{"compound": "V_O–F complex near the a-HfO2/a-Al2O3 interface", "system": "5.5 Å into the a-HfO2 from interface 1", "method": "HSE06", "remark": "one site in one model; shallow levels aren't counted; includes a wider rearrangement of the stack", "charge state stable throughout the band gap of amorphous HfO2 [e]": 1}